{"compound": "bare wurtzite ZnO(10-10)", "system": "etch step NF3(g) → F (on 1 Zn) + F (on 2 Zn) + NF (on 1 O), with the surface's Zn-O formed, and Zn-O parted (NF3 breaking its N-F bond), 1.34 nm² cell", "method": "transition-state theory on HSE06-D3(BJ)//r2SCAN+rVV10", "remark": "not checked against measurements; a lower path may exist", "log₁₀[r(1 Torr, 25 °C)/s⁻¹] for reaction from the gas phase (r per free site)": -6.4, "log₁₀[r(1 Torr, 250 °C)/s⁻¹] for reaction from the gas phase (r per free site)": -2.8, "log₁₀[r(1 Torr, 600 °C)/s⁻¹] for reaction from the gas phase (r per free site)": -0.7, "base-10 logarithm of the first-order rate constant in s⁻¹ for reaction of the adsorbed reactant at 25 °C": 0.3, "base-10 logarithm of the first-order rate constant in s⁻¹ for reaction of the adsorbed reactant at 250 °C": 5.5, "base-10 logarithm of the first-order rate constant in s⁻¹ for reaction of the adsorbed reactant at 600 °C": 8.3}